crystal & symmetry & case & functional & result \\
\hline
delta-Pd$_{2}$Al$_{3}$ & - & arsenic on the aluminum site (AsAl) (11-fold site), 1 out of 27 & HSEsol & density of states within about 0.4 eV of the Fermi level 0.201 states/eV per atom \\
monoclinic Zr$_{4}$TiC$_{5}$ & C2/m, #12 & - & MS-B86bl & density of states within about 0.4 eV of the Fermi level 0.155 states/eV per atom \\
YCoAl5 & P4/mmm & neutral Y vacancy, 28-atom cell & AM05 & density of states within about 0.4 eV of the Fermi level 0.377 states/eV per atom \\
orthorhombic Ti$_{4}$N & Cmmm, #65 & neutral vacant titanium site (VTi) (14-fold site), 30-atom supercell & HSE06 & density of states within about 0.4 eV of the Fermi level 0.488 states/eV per atom \\
Ge2Si13C & Cm & - & HISS & density of states within about 0.4 eV of the Fermi level 0.008 states/eV per atom \\
tetragonal ZrCoPt$_{2}$ & P4/mmm, #123 & neutral vacant zirconium site (VZr), 32-atom supercell & r²SCAN & density of states within about 0.4 eV of the Fermi level 0.441 states/eV per atom; spin polarisation near the Fermi level -61.68 %; net spin moment of the cell 10.74 μB; largest spin moment on one atom 1.810 μB \\
triclinic MgSc$_{3}$N & P1, #1 & - & WC & density of states within about 0.4 eV of the Fermi level 0.984 states/eV per atom \\
cubic ZrRuCoGa & F-43m, #216 & neutral vacant gallium site (VGa), 32-atom supercell & rMS-RPBEl & density of states within about 0.4 eV of the Fermi level 0.458 states/eV per atom \\
Ta2AlC MAX phase & P63/mmc & Hg substituting for Al, 1 in 8 & optPBE-vdW & density of states within about 0.4 eV of the Fermi level 0.339 states/eV per atom \\
cubic Sc$_{2}$Ni$_{2}$Se$_{7}$ & Fd-3m, #227 & - & r²SCAN & density of states within about 0.4 eV of the Fermi level 0.379 states/eV per atom \\
trigonal CuAl$_{3}$ & P-3m1, #164 & indium on the aluminum site (InAl) (site 5 of 7), In doping level: 8.33% & r²SCAN+SOC & density of states within about 0.4 eV of the Fermi level 0.335 states/eV per atom \\
Zr2PdAu & P4/mmm & Cu substituting for Au, 1 in 8 & optB88-vdW & density of states within about 0.4 eV of the Fermi level 0.997 states/eV per atom \\
IrO2 & Pa-3 & - & vdW-DF & density of states within about 0.4 eV of the Fermi level 0.622 states/eV per atom \\
Hf3Ti4N7 & R3m & - & PBEsol & density of states within about 0.4 eV of the Fermi level 0.372 states/eV per atom \\
Ba2IrAgN & P4/mmm & - & TM & density of states within about 0.4 eV of the Fermi level 0.387 states/eV per atom \\
tetragonal Ge$_{3}$C$_{2}$ & I-4m2, #119 & - & r²SCAN+SOC & density of states within about 0.4 eV of the Fermi level 0.075 states/eV per atom \\